First-principles data

substrate-free ZrO₂ film 6 cation layers thick, cut parallel to the (1̄11) plane of the monoclinic P21/c crystal, bare, doped with 2 Lu for Zr and 1 O vacancy per 44 Å² cell, dopants in the second cation layer
functional: r²SCAN+rVV10
remark: not checked against measurements; includes a move of the O vacancy to the surface
average effective coordination number of Lu: 6.7
mean Lu–ligand bond length: 2.230 angstrom
average Bader charge of Lu: 2.12 e
minimum Lu–Lu separation: 3.40 angstrom
closest Lu-to-O-vacancy distance: 4.72 angstrom
average change in bond vectors far from the dopants: 0.06 angstrom